transition-state theory on r2SCAN+rVV10 gives the reaction MoO2Cl2 → MoO2Cl* + Cl* on Mo(110), with half a layer of O in threefold hollows (2×1) (1.12 nm² cell, gas at 10 Pa) (remark: this method missed its lab check on sticking probabilities; a bond of the adsorbed molecule is much longer than in the gas; a lower path may exist; its electronic state is in doubt; other bonds change too; the path was followed in a higher electronic state) a log10 of the prefactor of the reaction from the adsorbed state in s⁻¹ (250 °C) of 13.3 and a log10 of the rate constant of the reaction from the adsorbed state in s⁻¹ (250 °C) of 11.0.
ωB97M-V//r2SCAN+rVV10 gives SiH2I2 adsorbed on a full inhibitor layer of (dimethylamino)trimethylsilane (bound by SiMe3(NMe2) + H* → SiC3H9* + C2H7N; 2.8 per nm²), less one molecule per cell, on amorphous SiO2 with 4.1 OH per nm² (1.45 nm² cell) (remark: not checked against measurements; one patch of a glass that a learned potential made; the slab has a lower form) a molecular adsorption energy (negative if bound) of -0.60 eV.